DFT results

Cu2Se3 (Cmc21) by r2SCAN+rVV10 → net moment 0.00 μB/atom
NbMo4N3 (C2/m) by r2SCAN meta-GGA → net moment 0.00 μB/atom
calcium palladium rhodium fluoride (Ca4Pd3RhF16) (P-1, no. 2) by PBE0 → net moment 0.00 μB/atom
Pb3InSe3Br (Pm-3m, no. 221) by r2SCAN+rVV10 → energy of formation -0.54 eV/atom
BiAsTeSe2 (R3m, no. 160) by AMSET (on r2SCAN's bands) → mobility of electrons in the cell 1116.2 cm²/(V s), mobility of holes in the cell 194.5 cm²/(V s)
arsenic triselenide (R-3m, no. 166) by r2SCAN+rVV10 → bulk modulus 40 GPa; vs measured: As2Se3 (amorphous): bulk modulus = 14.37 GPa (298 K, adiabatic)
cristobalite-type phosphorus oxynitride (I2_12_12_1, no. 24) by DD-r2SCANH → theoretical band gap 8.49 eV
gadolinium pyrogermanate (P1, no. 1) by r2SCAN meta-GGA → density 6.63 g/cm³, energy above competing phases 8 meV/atom, cohesive energy 6.02 eV/atom; vs measured: Gd2Ge2O7 (phase not stated): density = 6.7 g/cm³
MgTe (Pnnm) by r2SCAN+rVV10 → energy of formation -0.99 eV/atom; vs measured: MgTe (wurtzite (B4), P63mc): formation enthalpy = -208 kJ/mol (298 K)
iron gallium molybdenum oxide (FeGaMoO6) (P-6m2, no. 187) by r2SCAN+U → bulk modulus 107 GPa
magnesium ruthenium antimonide (MgRu3Sb3) (P2/m, no. 10) by r2SCAN+rVV10 → volume 17.8 Å³/atom
beryllium gallium telluride (BeGa2Te2) (I4_1/amd, no. 141) by r2SCAN+rVV10 → density 5.16 g/cm³, energy above competing phases 50 meV/atom, cohesive energy 3.29 eV/atom
barium zirconium oxide (Ba3ZrO5) (P4/mmm, no. 123) by r2SCAN meta-GGA → volume 18.2 Å³/atom
scandium indium selenide (Sc3InSe4) (P2/m, no. 10) by r2SCAN+rVV10 → volume 22.9 Å³/atom
Li-V-Co-Pd compound LiV2Co2Pd7 (P4/mmm, no. 123) by DFT (PBEsol) → shear modulus 90 GPa, Young's modulus 231 GPa
Ni-Pt compound Ni2Pt3 (Cmmm, no. 65) by r2SCAN meta-GGA → volume 13.6 Å³/atom
potassium niobium selenide (K2NbSe3) (P6_3/mcm, no. 193), bands: r2scan, kelvin: 600 by r2SCAN+DMFT on the frontier bands at 600 K → instantaneous local moment along one axis by DMFT on the frontier bands 1 μB
yttrium nickel fluoride (YNi2F7) (Pnma, no. 62) by r2SCAN+U → density 4.78 g/cm³, energy above competing phases 42 meV/atom
Se (P-3m1) by r2SCAN+rVV10 → theoretical band gap 0.34 eV; vs measured: Se (P3121): band gap = 1.74 eV
Zr3O (P6/mmm) by DFT (PBEsol) → net moment 0.00 μB/atom
Y-Sc-Ni compound Y2Sc3Ni3 (R3m, no. 160) by r2SCAN meta-GGA → volume 19.4 Å³/atom
FeAsTe (P2_1/c, no. 14), (11-1)-oriented surface by r2SCAN meta-GGA → surface energy 0.82 J/m2
calcium iron scandium nitride (CaFe2ScN3) (Pmmm, no. 47) by r2SCAN meta-GGA → energy of formation -0.86 eV/atom
hafnium oxide (Hf3O) (R-3c, no. 167), (11-23)-oriented surface by r2SCAN meta-GGA → work function 3.88 eV